amorphous SiO2 with 4.1 OH per 100 Å² of surface, reaction O-H* + SiPh(OMe)3 → O-SiPh(OMe)2* + MeOH (SiPh(OMe)3 = trimethoxy(phenyl)silane), 1.45 nm² periodic slab model | HSE06-D3(BJ)//r2SCAN+rVV10 (remark: not checked against measurements; one patch of a glass that a learned potential made; the slab has a lower form) | reaction energy to the adsorbed products, relative to the separated reactants: -1.60 eV | net reaction energy with reactants and products at infinite separation: -1.11 eV | by-product desorption energy: 0.49 eV
amorphous indium gallium zinc oxide with an atomic ratio of In:Ga:Zn = 3:1:1, O atom (neighbours Ga at 1.85 Å (which has 3 O), Ga at 1.89 Å (4 O), In at 2.24 Å (4 O); 2.6 Å from the defect) at an O vacancy holding one H (charge 0; as H on metal; the missing O was bonded to 2 In, 1 Ga and 1 Zn; nearest metals In at 2.0 Å, In at 2.1 Å, In at 2.5 Å, Zn at 2.6 Å and Ga at 3.2 Å) | LAK on r2SCAN geometries (remark: a learned potential made the glass; this form is never the stable one in HSE06) | local s spin magnetization inside the PAW sphere: 0.006 electrons | p component of the local spin magnetization in the PAW sphere: 0.047 electrons
O vacancy in amorphous In–Zn–O with a cation ratio In:Zn of 2:1, no. of sampled sites that can trap electrons: 23, Fermi level position: CBM | hybrid DFT (HSE06) (remark: a learned potential made the glass; not checked against measurements) | proportion of sites with a stable charge of +2: 96 % | proportion of sites with a stable charge of 0: 4 %
the reaction cyclo[C(CHC)CCCHCH]* → CCHCHC(C)CHC* on Rh(211) | r2SCAN+rVV10//rev-vdW-DF2 (remark: the same calculation in rev-vdW-DF2 missed its lab check; the slab's lower magnetic state isn't used) | activation energy from the adsorbed reactant: 0.55 eV